First-principles data

Task: estimate the HSEsol result for Ba₅B₃O₉F (Pnma).
Answer: energy of formation -3.07 eV per atom

Experiment gives Fe (Im-3m) a = 2.86 Å.
Task: estimate the DFT-PBE result for bcc Fe (Im-3m).
Answer: lattice constant a 2.832 Å